Calculated properties

Crystal  Space group  System  Functional  Remark  Result
Sc4Ti4Si3Ge  I4mm, tetragonal  -  WC  doubtful: it includes the strain energy of another functional's geometry  enthalpy of mixing ΔH_mix from the P4/nmm end members ScTiSi and ScTiGe -0.231 meV per atom
(100)-oriented TiNi8 surface  I4/mmm, tetragonal  t_film = 14.9 Å  SevenNet-0 (machine-learned potential)  -  surface energy per unit area 2.2 J/m^2